r²SCAN run on alpha-quartz GeO2, Fe_Ge finished: nearest-neighbour Fe–O distance, charge state -1 = 1.85 Å, Fe off-site displacement, q = -1 = 0.10 Å
r²SCAN run on alpha-Ga2O3 (R-3c, rhombohedral), Fe_i finished: nearest-neighbour Fe–O distance, charge state +4 = 1.88 Å, nearest-neighbour Fe–O distance, charge state +3 = 1.93 Å, nearest-neighbour Fe–O distance, charge state +1 = 2.11 Å
DD-RSH-CAM run on α-SnO (P4/nmm), Fe on Sn's site finished: nearest-neighbour Fe–O distance, charge state 0 = 2.02 Å, Fe off-site displacement, q = 0 = 0.58 Å
HSE06 run on rutile SnO2 (P42/mnm, tetragonal), Fe_i (remark: this charge state isn't settled) finished: nearest-neighbour Fe–O distance, charge state +3 = 1.88 Å, nearest-neighbour Fe–O distance, charge state +2 = 1.91 Å
r²SCAN run on macedonite (PbTiO3), Fe_Ti finished: nearest-neighbour Fe–O distance, charge state +1 = 1.68 Å, Fe off-site displacement, q = +1 = 0.15 Å, nearest-neighbour Fe–O distance, charge state -2 = 1.87 Å, Fe off-site displacement, q = -2 = 0.15 Å
HSE06 run on cubic SrTiO3 (Pm-3m, cubic), Fe_Ti finished: nearest-neighbour Fe–O distance, charge state +2 = 1.77 Å, Fe off-site displacement, q = +2 = 0.09 Å, nearest-neighbour Fe–O distance, charge state +1 = 1.86 Å, Fe off-site displacement, q = +1 = 0.00 Å, nearest-neighbour Fe–O distance, charge state -1 = 2.00 Å, Fe off-site displacement, q = -1 = 0.00 Å
HSE06 run on wurtzite ZnO, Fe_i (remark: this charge state isn't settled) finished: nearest-neighbour Fe–O distance, charge state +3 = 1.83 Å, nearest-neighbour Fe–O distance, charge state +2 = 1.87 Å